Simulation summary

| Formula | Symmetry | Case | Method | Remark | Result | expt. |
|---|---|---|---|---|---|---|
| BNbO4 | I41/amd | (110) surface, 6.7 Å film | PBE | - | CBM depth below vacuum 5.13 eV | - |
| monoclinic TiTaAl₂ | #12 | neutral v_Ti defect (next to 8 Al, 2 Ta and 2 Ti), 36-atom cell, from the pure elements | r²SCAN | - | formation energy E_f 2.37 eV | - |
| orthorhombic GeSc₂Se₂Te₂ | #44 | - | PW91 | - | calculated minimum direct energy gap 0.280 eV | - |
| monoclinic ordered In₀.₅Al₀.₅P₀.₅As₀.₅ | #8 | - | PBEsol | - | maximum zone-centre phonon frequency ω_max of the modelled cell 413.7 cm-1 | - |
| TiS₂ | - | neutral v_S defect in a sheet, 48-atom cell | r²SCAN | doubtful: the moment doesn't fit the electron count, so bands are partly filled on this k-mesh | calculated maximum gap around the Fermi energy 0.458 eV; calculated electronic gap between occupied and empty levels 0.000 eV | - |
| tetragonal Li₄NH(001) surface | #88 | 9.8 Å film | PBEsol | - | calculated minimum direct energy gap 1.214 eV | - |
| monoclinic Zr₃PtS₄Te₄ | #6 | neutral v_Zr defect (site 2 of 3), 24-atom cell, from the pure elements | r2SCAN+rVV10 | doubtful: it includes the strain energy of another functional's geometry | formation energy E_f 6.00 eV | - |
| NiAl | - | slab model of the (110) surface, about 8 Å thick, with Fe for the outermost Al | PBE | - | electronic density of states near the Fermi level (within about 0.2 eV) 0.871 states/eV per atom; DOS spin polarization near EF -43.57 %; maximum site-projected spin moment 3.019 Bohr magnetons | - |
| trigonal Bi₆Te₅Se | #156 | - | PBE+D3(BJ) | - | a-axis length 4.392 Å; unit-cell edge length c 23.61 Å; ρ_calc 8.297 g/cm^3; mean nearest-neighbor separation 3.084 Å; average distance from Bi to its 3 nearest neighbors 3.067 Å | - |
| orthorhombic ordered Ge₀.₅Sn₀.₅O₂ | #65 | P_O defect (next to 2 Ge and 1 Sn), 1 in 16 | r²SCAN | - | total spin moment ms of the cell 1 Bohr magnetons; maximum site-projected spin moment 0.430 Bohr magnetons | - |
| monoclinic ordered Hf₀.₅Ti₀.₅O₂(010) surface | #11 | 3.6 Å film | HSEsol | - | CBM depth below vacuum 3.60 eV | - |
| monoclinic ordered Sb₂Se₁.₅Te₁.₅(010) surface | #12 | 8.3 Å film | WC | - | CBM depth below vacuum 3.99 eV | - |
| monoclinic CaMg₃Cl₈ | #12 | - | r2SCAN+rVV10 | - | formation enthalpy -2.35 eV/atom | - |
| CdZnSeTe | R3m | (11-20) surface, 15.3 Å film | PBE | - | CBM depth below vacuum 4.28 eV | - |
| monoclinic NbMo₂S₆ | #8 | - | PBE+D3(BJ) | - | cell volume per atom 17.3 Å³/atom | - |
| 3R-AgInO₂ | - | Cl_O defect, 1 in 14 | SevenNet-l3i5 (machine-learned potential) | - | ΔE_sub 1.55 eV | - |
| Bi2Sb2Se3Te3 | - | neutral Te-on-Se antisite (next to 1 Bi and 2 Sb) in a sheet, 20-atom cell, from the pure elements | PBE | - | formation energy E_f 0.13 eV | - |
| LiAg | - | (10-10) film, about 8 Å thick, with Zn for the outermost Li | PBE | - | electronic density of states near the Fermi level (within about 0.2 eV) 0.445 states/eV per atom | - |
| Ga2TeSe | P3m1 | sheet, 4 layers | PBE+D3(BJ) | - | mean nearest-neighbor separation 2.518 Å; height difference Δz between the highest and lowest atoms 29.23 Å; average layer spacing d_avg 8.106 Å | - |
| alpha-cristobalite SiO₂(001) surface | #92 | 7.0 Å film | PBEsol | - | γ_surf 2.04 J m⁻² | SiO2 (amorphous): mean surface energy = 0.259 J/m² (296 K, surface in air, HF solution calorimetry) |
| BaMg14Ga | Amm2 | Sn substituting for Mg (site 2 of 7), 7.14% Sn | SCAN | - | electronic density of states near the Fermi level (within about 0.4 eV) 0.452 states/eV per atom | - |
| cubic ordered Al₀.₇₅Ga₀.₂₅N | #215 | - | PBEsol+D3(BJ)-ATM | - | ε∞ (isotropic average) 4.893 | - |
| molybdite (MoO₃) | - | 2D sheet, 2 layers | rev-vdW-DF2 | - | ionization potential 8.67 eV | MoO3 (Pnma): ionisation energy = 9.5 eV |
| tetragonal RuIrGeSi(110) surface | #99 | 6.2 Å film | AM05 | doubtful: it includes the strain energy of another functional's geometry | γ_surf 1.54 J m⁻² | - |
| trigonal Ta₂AgCu₃ | #156 | - | r²SCAN | - | a-axis length 2.782 Å; unit-cell edge length c 13.48 Å | - |
| monoclinic ScInTa₂O₈ | #8 | - | PBEsol | - | formation enthalpy -2.68 eV/atom | - |
| monoclinic TiMoSi₄ | #13 | - | LDA | - | electronic density of states near the Fermi level (within about 0.4 eV) 0.401 states/eV per atom | - |
| tetragonal Ga₃P₂As(100) surface | #119 | 7.7 Å film | HSE06@PBE | - | CBM depth below vacuum 3.83 eV | - |
| LaInO3 | R-3c | - | SevenNet-0 (machine-learned potential) | - | formation enthalpy -2.51 eV/atom | - |
| delta-AuSn(101̄0) surface | #194 | 7.6 Å film | PBE | - | E_vac − EF 4.17 eV | - |
| B2 CoFe | Pm-3m | (110) surface, 4.0 Å film | PBEsol | - | γ_surf 2.61 J m⁻² | - |
| tetragonal Mg₈O₇N | #123 | far pair | MACE-MPA-0+D3(BJ) (machine-learned potential) | - | pair interaction energy (negative = attractive) 0.603 eV | - |